rock-salt InSb was studied in Boltzmann equation in r2SCAN+rVV10, where its mean relative phonon linewidth at 300 K (dispersion-corrected r2SCAN) equals 4.8 %.
Within Boltzmann equation in r2SCAN+rVV10, CsK2TaTe4 (Pnma) (temperature: 300) is found to have a mean relative phonon linewidth at 300 K (dispersion-corrected r2SCAN) of 9.4 %.
Cd3Zn5Br16 (P2/m) was studied in Boltzmann equation in r2SCAN+rVV10, where its mean relative phonon linewidth at 300 K (dispersion-corrected r2SCAN) equals 10.4 %.
Within Boltzmann equation in r2SCAN+rVV10, CdZn2As2 (I41/acd) (temperature: 300) is found to have a mean relative phonon linewidth at 300 K (dispersion-corrected r2SCAN) of 9.4 %.